DFT results

| Compound | Symmetry | System | Theory | Remark | Result |
|---|---|---|---|---|---|
| ZrSe2 | P-3m1 | -3% uniaxial strain along [11-20] | PBE+D3(BJ) | - | strain energy Es 7.611 meV/atom; longitudinal stress in uniaxial tension (+) or compression (−) -3.044 GPa |
| SrZrGaSb | Amm2 | -2% uniaxial strain along [100] | PBE | doubtful | strain energy Es 1.761 meV/atom |